Computed values

VPt3 [Pm-3m] | PBEsol+SOC | mean density of states in a window of roughly ±0.2 eV centred on E_F 1.059 states/eV per atom | largest on-site spin moment 1.370 μB | maximum absolute local orbital moment 0.033 μB [observed: VPt3 (phase not stated): ordered moment = 1 μB (for V, 1.7 K, atomically ordered)]
cubic AuRh7 [Fm-3m] | PBEsol | mean density of states in a window of roughly ±0.2 eV centred on E_F 1.618 states/eV per atom